First-principles data

orthorhombic PdSe2 by r2SCAN → density 6.34 g/cm³, energy above competing phases -41 meV/atom, cohesive energy 3.38 eV/atom [experimental value: density 6.77 g/cm³ (distorted pyrite-type orthorhombic)]
spinel Lu2CdSe4(100) surface by r2SCAN (remark: may be polar) → surface energy 0.68 J/m²
yttrium zirconium nitride (YZr5N4) (space group C2/m, #12), (201) face by r2SCAN → surface energy 2.03 J/m²
rubidium tin telluride (Rb2Sn2Te3) (space group P21/c, #14) by r2SCAN+rVV10 → net magnetic moment 0.00 μB per atom
Ca3CuAg (space group Pmc21) by r2SCAN+rVV10 → bulk modulus 36 GPa
Sr3AgZr4(AsO4)8 (space group P1) by r2SCANh → density 4.32 g/cm³, energy above competing phases 38 meV/atom
thulium actinium oxide (TmAcO3) (space group Pnma, #62) by r2SCAN (remark: 4f moments left out) → net magnetic moment 0.00 μB per atom
palladium copper silicide (Pd4Cu5Si) (space group P-1, #2), (02-1) face by r2SCAN → surface energy 1.51 J/m²
ZnInAsSe (space group Pca21) by r2SCAN → bulk modulus 59 GPa
barium hafnium titanium oxide (Ba2HfTiO6) (space group P4mm, #99) by r2SCAN → net magnetic moment 0.00 μB per atom
Sr2CuTeO6 (space group I4/m), (100) surface by r2SCAN+U+rVV10 → surface energy 1.48 J/m²
Sc2Ag2Zn15 intermetallic (space group R-3m, #166), (0001) face by RPBE (remark: relaxed again to a volume 8% larger than its try's) → adsorption energy of C by RPBE 2.13 eV
CaFe2Si4O12 (space group C2, #5) by r2SCAN+U → net magnetic moment 0.00 μB per atom
KNiIO6 (space group P312), (11-20) surface, no spin by r2SCAN+U → surface energy 0.86 J/m²
delta′-SrSiO3 (space group P21/c), interstitial Zn by r2SCAN, against HSE06's band edges → defect's donor level, below the conduction-band bottom 2.44 eV, defect's acceptor level, above the valence-band top 5.71 eV, defect's deepest level, from the nearer band edge 2.44 eV
NaMg(SO4)F (space group C2/c, #15) by r2SCAN → bulk modulus 67 GPa
silver zinc indium sulfide (AgZn3InS5) (space group P21, #4), (102) face by r2SCAN → surface energy 0.38 J/m²
2H-LiNbS2 (space group P63/mmc) by r2SCAN → bulk modulus 86 GPa
Cu5O2(AsO4)2 (space group P-1, #2) by r2SCAN+U → calculated least direct gap 1.77 eV
strontium neodymium nickel germanide (SrNdNi2Ge4) (space group Amm2, #38) by r2SCAN → density 6.96 g/cm³, energy above competing phases 0 meV/atom, states at Fermi level 0.41 per eV per atom
bismuth magnesium oxide (Bi2MgO5) (space group Pbca, #61) by G₀W₀@r2SCAN (with r2SCAN's spin-orbit coupling added) → calculated least direct gap by G0W0 with spin-orbit coupling 2.05 eV, calculated excess of the least direct gap over the band gap by G0W0 with spin-orbit coupling 0.04 eV
hexagonal SrAl2O4(10-10) surface (space group P63, #173) by HSE06, as a correction to r2SCAN (remark: a learned potential puts a cut that couldn't be used 0.19 J/m² lower) → ionisation energy by HSE06 7.23 eV, electron affinity by HSE06 1.40 eV
K2NiF4-type Ba2ZrO4 by an optimally tuned hybrid with spin-orbit coupling → calculated band gap 5.24 eV
titanium copper antimonide (Ti2CuSb3) (space group P-4m2, #115) by r2SCAN+rVV10 → shear modulus 56 GPa, Young's modulus 143 GPa